First-principles data

Calculations on OsNa₂O₄ (space group #189) with HSE06 + spin-orbit coupling (remark: The electrons are so heavy that they may hop rather than move in bands, which the calculation assumes) yield an intrinsic carrier concentration at 900 K of 2.4e+16 cm⁻³.

Calculations on ZnCd₅O₆ (space group #12) with HSE06 + spin-orbit coupling yield an intrinsic carrier concentration at 600 K of 3.7e+15 cm⁻³ and an intrinsic carrier concentration at 900 K of 1.9e+17 cm⁻³.

With r2SCAN + spin-orbit coupling, we obtain for AgBaSeF (space group #129) an intrinsic carrier concentration at 900 K of 2e+15 cm⁻³.

Calculations on CuYCaS₃ (space group #63) with r2SCAN + spin-orbit coupling yield an intrinsic carrier concentration at 900 K of 1.2e+16 cm⁻³.

With r2SCAN + spin-orbit coupling, we obtain for InAgSeS (space group #24) (remark: The undoped crystal's own electrons and holes change the coefficient by 10 μV/K or more up to 10¹⁸ per cm³ at 600 K and up to 10¹⁹ at 900 K, and the second set's often at heavier doping and lower temperature too. Those values, of which some even have their sign reversed, hang on the gap, and on giving electrons and holes the same relaxation time. r2SCAN usually makes a gap too narrow. HSE06 gives these bands a gap of 1.23 eV) an intrinsic carrier concentration at 600 K of 3.1e+16 cm⁻³ and an intrinsic carrier concentration at 900 K of 5.9e+17 cm⁻³.

With HSE06 + spin-orbit coupling, we obtain for HgCu₂SiSe₃S (space group #8) an intrinsic carrier concentration at 600 K of 6.4e+14 cm⁻³ and an intrinsic carrier concentration at 900 K of 4.6e+16 cm⁻³.

Calculations on CaSr₃Te₄ (space group #65) with r2SCAN + spin-orbit coupling yield an intrinsic carrier concentration at 900 K of 1e+15 cm⁻³.

Calculations on OsSc₃C₄ (space group #12) with HSE06 + spin-orbit coupling yield an intrinsic carrier concentration at 300 K of 1e+21 cm⁻³, an intrinsic carrier concentration at 600 K of 1.1e+21 cm⁻³ and an intrinsic carrier concentration at 900 K of 1.1e+21 cm⁻³.

Calculations on Bi₂Pd₄Zr₃Sb₂ (space group #121) with HSE06 + spin-orbit coupling yield an intrinsic carrier concentration at 300 K of 2e+14 cm⁻³, an intrinsic carrier concentration at 600 K of 1.7e+17 cm⁻³ and an intrinsic carrier concentration at 900 K of 2.5e+18 cm⁻³.

With HSE06 + spin-orbit coupling, we obtain for Bi₂Se₃ (space group #11) an intrinsic carrier concentration at 600 K of 1.4e+17 cm⁻³ and an intrinsic carrier concentration at 900 K of 2.5e+18 cm⁻³.

With HSE06 + spin-orbit coupling, we obtain for InZn₂AgTe₄ (space group #121) an intrinsic carrier concentration at 900 K of 5.1e+15 cm⁻³.

With r2SCAN + spin-orbit coupling, we obtain for MgBaGe (space group #129) (remark: The undoped crystal's own electrons and holes change the coefficient by 10 μV/K or more up to 10²⁰ per cm³ at 300 K, up to 10²⁰ at 600 K and up to 10²¹ at 900 K, and the second set's often at heavier doping and lower temperature too. Those values hang on the overlap, and on giving electrons and holes the same relaxation time. r2SCAN can close a real gap. HSE06 gives these bands no gap) an intrinsic carrier concentration at 300 K of 1.6e+20 cm⁻³, an intrinsic carrier concentration at 600 K of 1.7e+20 cm⁻³ and an intrinsic carrier concentration at 900 K of 2e+20 cm⁻³.

With HSE06 + spin-orbit coupling, we obtain for SbSe (space group #44) an intrinsic carrier concentration at 300 K of 4.2e+18 cm⁻³, an intrinsic carrier concentration at 600 K of 1.8e+19 cm⁻³ and an intrinsic carrier concentration at 900 K of 4.1e+19 cm⁻³.

With r2SCAN + spin-orbit coupling, we obtain for γ-MnP₄ (remark: The undoped crystal's own electrons and holes change the coefficient by 10 μV/K or more up to 10¹⁸ per cm³ at 600 K and up to 10¹⁹ at 900 K, and the second set's often at heavier doping and lower temperature too. Those values hang on the gap, and on giving electrons and holes the same relaxation time. r2SCAN usually makes a gap too narrow. HSE06 gives these bands a gap of 1.70 eV) an intrinsic carrier concentration at 600 K of 3.5e+17 cm⁻³ and an intrinsic carrier concentration at 900 K of 8.2e+18 cm⁻³.

Calculations on AlSr₂SiP (space group #11) with r2SCAN + spin-orbit coupling (remark: The undoped crystal's own electrons and holes change the coefficient by 10 μV/K or more up to 10¹⁸ per cm³ at 600 K and up to 10¹⁹ at 900 K, and the second set's often at heavier doping and lower temperature too. Those values hang on the gap, and on giving electrons and holes the same relaxation time. r2SCAN usually makes a gap too narrow. HSE06 gives these bands a gap of 0.73 eV) yield an intrinsic carrier concentration at 300 K of 4.5e+15 cm⁻³, an intrinsic carrier concentration at 600 K of 1e+18 cm⁻³ and an intrinsic carrier concentration at 900 K of 8.6e+18 cm⁻³.

Calculations on MgBa₂P₂ (space group #36) with r2SCAN + spin-orbit coupling yield an intrinsic carrier concentration at 600 K of 3.4e+14 cm⁻³ and an intrinsic carrier concentration at 900 K of 4.2e+16 cm⁻³.

With HSE06 + spin-orbit coupling, we obtain for anti-Ruddlesden–Popper Ba4As2O (space group I4/mmm) an intrinsic carrier concentration at 600 K of 3.7e+14 cm⁻³ and an intrinsic carrier concentration at 900 K of 3.6e+16 cm⁻³.

With r2SCAN + spin-orbit coupling, we obtain for SnSbBS₄ (space group #4) an intrinsic carrier concentration at 900 K of 2.8e+15 cm⁻³.

With r2SCAN + spin-orbit coupling, we obtain for Bi₂HoO₄Br (space group #123) an intrinsic carrier concentration at 900 K of 2.7e+15 cm⁻³.

Calculations on SrMg2As2 (space group P-3m1) with HSE06 + spin-orbit coupling yield an intrinsic carrier concentration at 900 K of 1.1e+15 cm⁻³.

Calculations on ThGeSe (space group #139) with r2SCAN + spin-orbit coupling (remark: The undoped crystal's own electrons and holes change the coefficient by 10 μV/K or more up to 10²¹ per cm³ at 300 K, up to 10²¹ at 600 K and up to 10²¹ at 900 K, and the second set's often at heavier doping and lower temperature too. Those values hang on the overlap, and on giving electrons and holes the same relaxation time. r2SCAN can close a real gap) yield an intrinsic carrier concentration at 300 K of 4.2e+20 cm⁻³, an intrinsic carrier concentration at 600 K of 4.8e+20 cm⁻³ and an intrinsic carrier concentration at 900 K of 5.8e+20 cm⁻³.

With r2SCAN + spin-orbit coupling, we obtain for MoW₂Se₄S₂ (space group #156) (remark: The undoped crystal's own electrons and holes change the coefficient by 10 μV/K or more up to 10¹⁸ per cm³ at 600 K and up to 10¹⁹ at 900 K, and the second set's often at heavier doping and lower temperature too. Those values, of which some even have their sign reversed, hang on the gap, and on giving electrons and holes the same relaxation time. r2SCAN usually makes a gap too narrow. HSE06 gives these bands a gap of 0.84 eV) an intrinsic carrier concentration at 300 K of 1.2e+14 cm⁻³, an intrinsic carrier concentration at 600 K of 1.3e+17 cm⁻³ and an intrinsic carrier concentration at 900 K of 1.8e+18 cm⁻³.

With r2SCAN + spin-orbit coupling, we obtain for NbO₂ (space group #12) (remark: The undoped crystal's own electrons and holes change the coefficient by 10 μV/K or more up to 10²¹ per cm³ at 300 K, up to 10²¹ at 600 K and up to 10²¹ at 900 K, and the second set's often at heavier doping and lower temperature too. Those values, of which some even have their sign reversed, hang on the overlap, and on giving electrons and holes the same relaxation time. r2SCAN can close a real gap. HSE06 gives these bands a gap of 0.33 eV) an intrinsic carrier concentration at 300 K of 1.5e+20 cm⁻³, an intrinsic carrier concentration at 600 K of 4e+20 cm⁻³ and an intrinsic carrier concentration at 900 K of 7.2e+20 cm⁻³.

With r2SCAN + spin-orbit coupling, we obtain for FeP4 (space group C2221) (remark: The undoped crystal's own electrons and holes change the coefficient by 10 μV/K or more up to 10¹⁸ per cm³ at 900 K, and the second set's often at heavier doping and lower temperature too. Those values hang on the gap, and on giving electrons and holes the same relaxation time. r2SCAN usually makes a gap too narrow. HSE06 gives these bands a gap of 1.81 eV) an intrinsic carrier concentration at 600 K of 4.6e+15 cm⁻³ and an intrinsic carrier concentration at 900 K of 3.9e+17 cm⁻³.